First-principles data

r2SCAN meta-GGA run on monoclinic HfNpCe₂N₆ (P2₁/c, monoclinic) finished: sizes of spin moments (with spin-orbit coupling, Np) = 0.96 μB
r2SCAN meta-GGA run on SrPtN (P42/mmc) finished: absorption of a small sphere in water (400 to 700 nm) = 32 μm²/μm³, absorption of a small sphere in water (700 to 1350 nm) = 5.3 μm²/μm³